First-principles data

Sr2AuN (space group R-3m), (11-20) surface, 5.7 Å film; HSE06; calculated VBM–CBM gap: 0.24 eV
K₂CaBr₄, film with its surfaces parallel to the (100) planes, thickness t ≈ 12 Å (ordered-cell indices); HSE06; calculated VBM–CBM gap: 5.33 eV
ZrO2 (space group P42/nmc), Ni substituting for Zr, 1 in 8; BLYP; total magnetization of the cell: 4 μ_B; largest single-site spin moment (m_max): 2.005 μ_B
ordered Ga₀.₇₅Al₀.₂₅P₀.₆₂₅Sb₀.₃₇₅ (space group No. 160); r2SCAN; unit-cell edge length a: 4.042 Å; cell parameter along the c axis: 79.59 Å